Relaxed structures from a DFT study of CO adsorbed on Si-terminated TaSi2(10-12) precovered with 5.9 O per nm²

They can include metastable forms and reference structures, such as a clean host or a free molecule. Learned potentials proposed many of the starting structures, and made any amorphous part.

A slab (CO10Si60Ta27), relaxed in rev-vdW-DF2 with the first 45 atoms held:
98
Lattice="14.3049 0 0 -4.6427 10.6756 0 0 0 22.5" pbc="T T F"
Si 10.787 1.638 6
Si 6.519 2.264 6.038
Si -0.298 5.197 6
Si 9.74 5.822 6.038
Si 2.923 8.755 6
Si -1.344 9.381 6.038
Si 13.721 0.529 6.488
Si 2.636 4.087 6.488
Si 5.857 7.646 6.488
Ta 8.317 0.564 6.88
Si 4.068 1.101 6.86
Ta 11.538 4.123 6.88
Si 7.289 4.66 6.86
Ta 0.454 7.681 6.88
Si 10.509 8.218 6.86
Ta 0.257 3.004 7.31
Ta 3.478 6.563 7.31
Ta 6.698 10.121 7.31
Ta 1.67 0.107 7.74
Ta 4.891 3.665 7.74
Ta 8.112 7.224 7.74
Si 9.069 3.049 7.759
Si -2.015 6.607 7.759
Si 1.205 10.166 7.759
Si 12.182 1.921 8.132
Si 1.098 5.48 8.132
Si 4.319 9.038 8.132
Si 6.761 2.045 8.581
Si 2.493 2.671 8.62
Si 9.981 5.604 8.581
Si 5.714 6.229 8.62
Si -1.103 9.162 8.581
Si 8.935 9.788 8.62
Si 9.695 0.936 9.069
Si -1.389 4.494 9.069
Si 1.831 8.053 9.069
Si 0.042 1.508 9.442
Si 3.263 5.067 9.442
Si 6.483 8.625 9.442
Ta 4.291 0.971 9.461
Ta 7.512 4.53 9.461
Ta 10.733 8.088 9.461
Ta 10.536 3.411 9.891
Ta -0.548 6.97 9.891
Ta 2.672 10.528 9.891
Si 5.029 3.431 10.34
Ta 0.848 4.064 10.297
Si 8.267 7.008 10.308
Si -2.796 10.58 10.307
Ta 11.939 0.512 10.402
Ta 4.073 7.637 10.393
Si 8.181 2.32 10.688
Si 11.394 5.878 10.674
Si 0.34 9.458 10.709
Si 5.999 6.013 11.114
Si 9.211 9.594 11.132
Si 2.745 2.485 11.206
Si 12.774 3.03 11.202
Si 1.677 6.642 11.185
Si 4.902 10.144 11.242
Si -2.214 8.441 11.631
Si 5.672 1.346 11.684
Si 8.883 4.892 11.673
Ta 0.371 1.378 11.989
Ta 6.766 8.452 11.982
Si 10.35 1.948 12.091
Ta 3.501 4.971 12.074
Si 2.46 9.092 12.082
Si -0.755 5.601 12.202
Ta 3.294 0.235 12.437
Ta 6.541 3.804 12.394
Ta 9.738 7.358 12.406
Ta 7.946 0.9 12.832
Si 1.099 4.175 12.885
Ta 11.144 4.553 12.919
Ta -0.007 8.165 12.874
Si 4.554 7.273 13.127
Si 12.366 0.29 13.21
O 1.488 0.218 13.487
O 4.654 3.849 13.524
Si 6.708 6.155 13.471
O 7.954 7.313 13.499
Si 9.88 9.749 13.487
Si 8.857 3.246 13.554
Si 1.794 6.442 13.617
Si -2.247 7.017 13.688
Si 4.082 2.306 13.817
O 0.298 2.907 13.779
Si 12.859 2.926 13.756
O 6.588 9.826 13.841
Si 4.856 9.938 13.93
O -0.06 9.91 14.018
Si 5.834 0.374 14.142
O 12.428 1.47 14.429
O 4.415 8.408 14.407
O 5.12 1.654 14.961
C 10.85 4.855 14.978
O 10.686 4.992 16.119

A slab (CO10Si60Ta27), relaxed in rev-vdW-DF2 with the first 45 atoms held:
98
Lattice="14.3049 0 0 -4.6427 10.6756 0 0 0 22.5" pbc="T T F"
Si 10.787 1.638 6
Si 6.519 2.264 6.038
Si -0.298 5.197 6
Si 9.74 5.822 6.038
Si 2.923 8.755 6
Si -1.344 9.381 6.038
Si 13.721 0.529 6.488
Si 2.636 4.087 6.488
Si 5.857 7.646 6.488
Ta 8.317 0.564 6.88
Si 4.068 1.101 6.86
Ta 11.538 4.123 6.88
Si 7.289 4.66 6.86
Ta 0.454 7.681 6.88
Si 10.509 8.218 6.86
Ta 0.257 3.004 7.31
Ta 3.478 6.563 7.31
Ta 6.698 10.121 7.31
Ta 1.67 0.107 7.74
Ta 4.891 3.665 7.74
Ta 8.112 7.224 7.74
Si 9.069 3.049 7.759
Si -2.015 6.607 7.759
Si 1.205 10.166 7.759
Si 12.182 1.921 8.132
Si 1.098 5.48 8.132
Si 4.319 9.038 8.132
Si 6.761 2.045 8.581
Si 2.493 2.671 8.62
Si 9.981 5.604 8.581
Si 5.714 6.229 8.62
Si -1.103 9.162 8.581
Si 8.935 9.788 8.62
Si 9.695 0.936 9.069
Si -1.389 4.494 9.069
Si 1.831 8.053 9.069
Si 0.042 1.508 9.442
Si 3.263 5.067 9.442
Si 6.483 8.625 9.442
Ta 4.291 0.971 9.461
Ta 7.512 4.53 9.461
Ta 10.733 8.088 9.461
Ta 10.536 3.411 9.891
Ta -0.548 6.97 9.891
Ta 2.672 10.528 9.891
Si 5.033 3.44 10.338
Ta 0.85 4.059 10.292
Si 8.267 7.015 10.31
Si -2.802 10.57 10.307
Ta 11.941 0.531 10.416
Ta 4.066 7.636 10.388
Si 8.204 2.32 10.709
Si 11.397 5.872 10.658
Si 0.333 9.458 10.712
Si 5.988 6.012 11.118
Si 9.211 9.588 11.139
Si 2.753 2.486 11.207
Si 12.761 3.05 11.231
Si 1.675 6.64 11.187
Si 4.925 10.155 11.197
Si 8.899 4.882 11.617
Si 5.696 1.356 11.657
Si -2.237 8.435 11.663
Ta 0.373 1.368 11.992
Ta 6.759 8.448 11.982
Si 10.334 2.024 12.137
Ta 3.495 4.971 12.07
Si 2.437 9.084 12.094
Si -0.761 5.573 12.165
Ta 3.281 0.242 12.433
Ta 6.545 3.806 12.409
Ta 9.743 7.337 12.411
Ta 11.14 4.545 12.828
Ta 7.976 0.925 12.926
Si 1.086 4.163 12.883
Ta -0.013 8.146 12.865
Si 4.566 7.241 13.149
Si 12.369 0.324 13.201
O 1.491 0.214 13.498
O 4.661 3.835 13.516
Si 6.704 6.142 13.488
O 7.951 7.294 13.487
Si 9.888 9.74 13.489
Si 8.845 3.505 13.643
Si 1.784 6.428 13.618
Si -2.222 6.918 13.692
Si 4.928 9.792 13.671
O 0.265 2.9 13.763
Si 4.01 2.335 13.883
Si 12.818 3.011 13.915
O 6.632 9.839 13.863
Si 5.742 0.417 14.016
O -0.086 9.893 14.011
O 12.431 1.481 14.43
O 4.405 8.402 14.418
C 8.404 1.209 14.951
O 5.101 1.648 14.961
O 8.621 1.318 16.09

A slab (CO10Si60Ta27), relaxed in rev-vdW-DF2 with the first 45 atoms held:
98
Lattice="14.3049 0 0 -4.6427 10.6756 0 0 0 22.5" pbc="T T F"
Si 10.787 1.638 6
Si 6.519 2.264 6.038
Si -0.298 5.197 6
Si 9.74 5.822 6.038
Si 2.923 8.755 6
Si -1.344 9.381 6.038
Si 13.721 0.529 6.488
Si 2.636 4.087 6.488
Si 5.857 7.646 6.488
Ta 8.317 0.564 6.88
Si 4.068 1.101 6.86
Ta 11.538 4.123 6.88
Si 7.289 4.66 6.86
Ta 0.454 7.681 6.88
Si 10.509 8.218 6.86
Ta 0.257 3.004 7.31
Ta 3.478 6.563 7.31
Ta 6.698 10.121 7.31
Ta 1.67 0.107 7.74
Ta 4.891 3.665 7.74
Ta 8.112 7.224 7.74
Si 9.069 3.049 7.759
Si -2.015 6.607 7.759
Si 1.205 10.166 7.759
Si 12.182 1.921 8.132
Si 1.098 5.48 8.132
Si 4.319 9.038 8.132
Si 6.761 2.045 8.581
Si 2.493 2.671 8.62
Si 9.981 5.604 8.581
Si 5.714 6.229 8.62
Si -1.103 9.162 8.581
Si 8.935 9.788 8.62
Si 9.695 0.936 9.069
Si -1.389 4.494 9.069
Si 1.831 8.053 9.069
Si 0.042 1.508 9.442
Si 3.263 5.067 9.442
Si 6.483 8.625 9.442
Ta 4.291 0.971 9.461
Ta 7.512 4.53 9.461
Ta 10.733 8.088 9.461
Ta 10.536 3.411 9.891
Ta -0.548 6.97 9.891
Ta 2.672 10.528 9.891
Si 5.034 3.436 10.335
Ta 0.858 4.061 10.307
Si 8.25 7.013 10.342
Si -2.804 10.549 10.313
Ta 11.941 0.53 10.414
Ta 4.058 7.636 10.364
Si 8.188 2.338 10.685
Si 11.369 5.87 10.689
Si 0.335 9.45 10.701
Si 9.175 9.537 11.123
Si 2.751 2.465 11.187
Si 12.777 3.058 11.234
Si 5.944 6.022 11.151
Si 1.675 6.635 11.205
Si 4.886 10.188 11.257
Si 5.674 1.344 11.666
Si 8.852 4.92 11.731
Si -2.255 8.408 11.695
Ta 0.378 1.365 11.992
Ta 3.495 4.911 12.007
Ta 6.698 8.46 11.99
Si 10.334 2.002 12.106
Si -0.753 5.541 12.113
Si 2.474 9.107 12.117
Ta 3.285 0.212 12.444
Ta 6.523 3.834 12.415
Ta 9.735 7.322 12.55
Ta 7.936 0.968 12.832
Ta 11.15 4.505 12.831
Si 1.102 4.224 12.937
Ta 0 8.158 12.865
Si 12.384 0.345 13.181
Si 4.463 7.684 13.167
Si 7.227 6.236 13.254
Si 9.862 9.749 13.412
O 1.488 0.194 13.516
O 4.672 3.813 13.495
Si 8.889 3.328 13.656
O 3.545 6.349 13.733
Si 1.762 6.417 13.731
Si -2.121 6.81 13.709
Si 4.046 2.301 13.839
O 0.291 2.921 13.766
O 6.642 9.893 13.848
Si 12.847 3.026 13.926
O -0.043 9.914 14.001
Si 4.938 10.143 13.995
Si 5.837 0.398 14.155
O 12.484 1.487 14.422
C 9.482 6.963 14.63
O 4.457 8.651 14.551
O 5.083 1.651 14.982
O 9.37 6.836 15.777
